Compound & Symmetry & Case & Method & Result \\
\hline
Ag$_2$CoSn & P4/nmm & +1.2% shear, axes [001] and [110] & WC & density of states N(E) averaged over approximately E$_F$ ± 0.2 eV 0.461 states/eV per atom \\
W2ReO9 & Cmmm & -0.75% uniaxial strain along [100] & DFT-PBE & theoretical E$_{gap}$ 0.00 eV \\